Computed values

formula; space group; case; method; remark; result
orthorhombic TiNbW2Al12; Pmmm; neutral point defect W_Al (site 1 of 6), 32-atom cell; HSE03; -; near-Fermi-level density of states (DOS, window half-width ≈ 0.4 eV) 0.267 states/eV per atom
orthorhombic perovskite calcium titanium trioxide; -; (001) surface, 10.7 Å film; DFT-r2SCAN; -; surface energy 1.16 J m-2
trigonal LiCaGaF6; P312; -; DFT-PBEsol; without LO-TO splitting; top zone-centre optical mode 532 cm⁻¹
Al2PAs; R-3m; -; DFT (LDA); -; near-Fermi-level density of states (DOS, window half-width ≈ 0.2 eV) 0.332 states/eV per atom